Calculated properties

Hf$_{2}$ZrS$_{2}$Se$_{4}$, two-dimensional (2D) nanosheet, -1% biaxial strain in its plane | HSE06@PBE | calculated band gap E$_{g}$ 1.4 eV
MoGeNi (space group I4mm) | PBEsol | calculated band gap E$_{g}$ 0.0 eV
Mg$_{2}$SSe (space group P3m1), at 2 GPa | GW (G0W0 from LDA) | calculated band gap E$_{g}$ 4.1 eV
Li2AgAl (space group F-43m), on the lattice of Li2AgIn | PBEsol | calculated band gap E$_{g}$ 0.0 eV
ZrTiSi4 (space group Amm2), +3% biaxial strain in the (001) plane, other dimensions held | PW91 | calculated band gap E$_{g}$ 0.0 eV
In$_{5}$Ga$_{2}$PAs$_{6}$ (space group R3m), +1.5% biaxial strain in the (0001) plane | PBE (remark: doubtful: so small a gap may close between the k-points) | calculated band gap E$_{g}$ 0.0 eV
KNiF$_{3}$ (potassium nickel trifluoride) (space group P4/mmm) | HSE06 | calculated band gap E$_{g}$ 5.3 eV; vs measured: KNiF3 (cubic perovskite, Pm-3m): band gap 6.2 eV (approximate value)
La$_{2}$AlAs$_{3}$ (space group P-6m2), on the lattice of Y2AlAs3 | PBE | calculated band gap E$_{g}$ 0.0 eV
HfF2I2 (space group Cmmm), -0.8% uniaxial strain along [100] | PBE+D3(BJ) | calculated band gap E$_{g}$ 1.4 eV
Nb$_{2}$S$_{2}$TeSe (space group R3m) | LDA | calculated band gap E$_{g}$ 0.0 eV
ZrTe$_{2}$ (zirconium ditelluride) (space group P-3m1) | HSE06+SOC | calculated band gap E$_{g}$ 0.0 eV
Sb2Se2Te (space group R3m) | rev-vdW-DF2 | calculated band gap E$_{g}$ 0.3 eV